O interstitial near the amorphous Al2O3/amorphous In3GaZn2O8 interface, 7.3 Å deep in amorphous In3GaZn2O8 measured from interface 2, +2 state with 1 In, 1 O and 1 Zn neighbours, -2 state with 2 In and 2 Zn neighbours; DFT-HSE06 (remark: one site in one model); net spin polarization N↑ − N↓ in charge state +1: 1 μB; nearest-neighbor distance of the O atom, to O, charge state +1: 1.442 Å; intrinsic atomic orbital charge, O atom, q = +1: -0.54 e; max. Hirshfeld spin per atom (O, q = +1): 0.80 μB
an N vacancy with added H near the interface of SiO2 on GaN(1-100), 0.5 Å into the GaN from interface 1; DFT-HSE06 (remark: one site in one model); net spin polarization N↑ − N↓ in charge state 0: 0.00 μB; shortest bond length of the H atom, to Si, charge state 0: 1.553 Å; intrinsic atomic orbital charge, H atom, q = 0: -0.23 e
a regular Si-Si bond with added 2 H near the interface of SiO2 on Si0.75Ge0.25(001) strained to Si, 1.5 Å into the Si0.75Ge0.25 from interface 1; DFT-HSE06 (remark: one site in one model; its depth differs with its charge); net spin polarization N↑ − N↓ in charge state 0: 0.00 μB
substitutional Zn on an Hf site near the amorphous HfO2/amorphous In3GaZn2O8 interface, layer: amorphous HfO2, distance from interface 2: 2.5 Å, bonded atoms: 7 O; DFT-HSE06 (remark: one site in one model); net spin polarization N↑ − N↓ in charge state -1: 1 μB; shortest bond length of the Zn atom, to O, charge state -1: 2.021 Å; intrinsic atomic orbital charge, Zn atom, q = -1: 1.54 e; max. Hirshfeld spin per atom (O, q = -1): 0.55 μB